Simulation summary

La2 O6 Pb1 Zr1 in R32 by r2SCAN → energy of formation -2.87 eV per atom
Hg4 Mg3 Se7 in R3m, R3m chemical order, 14% hetero-pairs by OFR2 (remark: doubtful: it includes the strain energy of another functional's geometry) → energy of formation -0.68 eV per atom
Ru2NiPtSi2 in P4/mmm by LAK (remark: doubtful: it includes the strain energy of another functional's geometry) → energy of formation -0.29 eV per atom
Pb4 Pd3 in R-3m by HSE06 (remark: doubtful: it includes the strain energy of another functional's geometry) → energy of formation -0.34 eV per atom